DFT results

Task: estimate the r2SCAN+U result for murdochite-type Ni6MnO8.
Answer: calculated least direct gap 2.72 eV

Q: What does HSE06 give for B on Si's site next to C on Si's site in zinc-blende SiGe (space group F-43m) (an ordered alloy) (remark: B_Si–C_Si(-1) can rearrange into a lower defect)?
A: The net spin moment (charge -1) is 0 μB.

Task: estimate the r²SCAN result for the (001) surface of Fe5B3 (space group I4/mcm) (ending in B over 2 Fe).
Answer: work function 5.28 eV

Task: estimate the DD-RSH-CAM result for an Al substitutional on Si (Al_Si) in spinel Si3N4 (crystallographic site 8a located at 0.12, 0.12, 0.12) (remark: further charges may be stable).
Answer: transition level above valence band (+1/-1) 0.59 eV and transition level below conduction band (+1/-1) 4.81 eV

Q: What does r²SCAN give for the tetragonal ScZn12(1 1 0) surface (space group I4/mmm) (terminated by half a layer of Zn, with 2 Zn and 2 Zn beneath)?
A: The tensile surface stress averaged over directions is 2.0 N/m.

Task: estimate the r2SCAN+rVV10 result for the orthorhombic In4Se3S(0 1 0) surface (space group Pmn2_1) (terminated by 2 In, with 2 Se beneath, from the bulk band edges).
Answer: ionization potential 5.06 eV

Q: What does r2SCAN+rVV10 give for the orthorhombic Ba6Bi3O(2 2 1) surface (space group Cmc2_1) (Ba-terminated, with Ba and Ba beneath)?
A: The work function is 2.34 eV.

Q: What does r2SCAN with HSE06 band edges give for a Mg substitutional on Sc (Mg_Sc) in perovskite YScO3 (under the most favorable growth conditions for the defect)?
A: The formation energy with Fermi level at valence band top (charge +1) is 1.49 eV, the formation energy with Fermi level at valence band top (charge 0) is 1.69 eV and the formation energy with Fermi level at valence band top (charge -1) is 2.46 eV.

Task: estimate the r²SCAN result for rhombohedral Gd6WO12 (space group R-3).
Answer: energy of formation -3.52 eV per atom
In experiments on Gd6WO12 (phase not stated), the formation enthalpy is -6410.3 kJ/mol (298 K).

Q: What does HSE06 give for a Li substitutional on Sr (Li_Sr) in monoclinic SrSn3S4 (space group Pm)?
A: The transition level above valence band (0/-1) is 0.00 eV and the transition level below conduction band (0/-1) is 1.08 eV.

Task: estimate the r²SCAN result for the hexagonal Zr5Al3(10-10) surface (space group P6_3/mcm) (ZrAl-terminated, with Zr beneath).
Answer: work function 3.87 eV
In experiments on Zr5Al3 (phase not stated), the work function is 3 eV (1550 K, approximate).

Q: What does r²SCAN give for the tetragonal YRu2Si2(1 0 3) surface (space group I4/mmm) (Ru-terminated, with Si beneath)?
A: The outer atoms move out from slab middle (Ru) is -0.09 Å.

Task: estimate the r2SCAN with HSE06 band edges result for a vacancy on the Sb sublattice (V_Sb) in monoclinic IrSb2 (space group P2_1/c) (Wyckoff site 4e at 0.35, 0.13, 0.62, growth conditions giving the lowest defect formation energy) (remark: further charges may be stable).
Answer: formation energy with Fermi level in mid gap 2.81 eV

Q: What does r2SCAN with HSE06 band edges give for Sc on Ag's site in AgScSe2 (space group P-3m1) (remark: further charges may be stable)?
A: The emission width at 300 K (hole capture at charge +1) is 0.27 eV.

Task: estimate the r²SCAN result for the (100) surface of BaLaCuO3 (space group Cmcm) (ending in BaLaCuO3 over BaLaCuO3).
Answer: filled surface states above valence top 0.68 eV, empty surface states below conduction bottom 0.53 eV and tensile surface stress averaged over directions 0.4 N/m

Task: estimate the r²SCAN result for the tetragonal Ca4In2N(1 0 1) surface (space group I4_1/amd) (Ca-terminated, with CaN, Ca and In beneath).
Answer: tensile surface stress averaged over directions 0.7 N/m

Q: What does HSE06 give for a Ge–F defect pair (Ge_In–F_i) in bixbyite In2O3 (remark: Ge_In–F_i can rearrange into a lower defect; shallow levels aren't counted)?
A: The highest stable charge is 1 e and the lowest stable charge is 0 e.

Q: What does HSE06 give for interstitial Fe diffusion in tetragonal GeO2 (space group P4_2/mnm) (rutile, charge state +3, unpaired electrons: 1) (remark: By the program's test, r2SCAN's top is a crossing of two electronic states, and not a smooth saddle; If the spin changes on the way, to 3 unpaired electrons, the barrier in r2SCAN in the smaller cell could be as low as 1.03 eV; If the spin changes on the way, to 5 unpaired electrons, the barrier in r2SCAN could be as low as 0.42 eV; In HSE06 the form with 5 unpaired electrons is 0.19 eV lower, and its own barrier is 0.32 eV)?
A: The migration barrier (along [0 0 1]) is 1.65 eV.

Task: estimate the HSE06 result for the (001) surface of K2HgCl4·H2O (space group Pbam) (ending in HgO over 2 Cl, from the bulk band edges).
Answer: electron affinity 4.14 eV

Task: estimate the HSE06 result for the triclinic Ba4Si2Te5Se3(1 0 0) surface (space group P1) (terminated by half a layer of Se, with Ba2SiTe2 and TeSe beneath, from the bulk band edges).
Answer: ionization potential 5.50 eV

Task: estimate the r2SCAN with HSE06 band edges result for interstitial Mo in cubic Sc2O3 (space group Ia-3) (in the growth that favours it most) (remark: further charges may be stable).
Answer: formation energy with Fermi level in mid gap 3.96 eV

Task: estimate the r2SCAN+rVV10 result for the hexagonal Th5Bi3(0001) surface (space group P6_3/mcm) (Th3Bi3-terminated, with 2 Th beneath).
Answer: work function 3.51 eV

Q: What does r²SCAN give for the hexagonal ZrIr3B4(0001) surface (space group P6_3/m) (ZrIr3B3-terminated, with B beneath)?
A: The work function is 4.62 eV.

Task: estimate the r²SCAN result for the tetragonal SrRu2P2(1 0 1) surface (space group I4/mmm) (P-terminated, with Ru beneath).
Answer: outer atoms move out from slab middle (P) -0.02 Å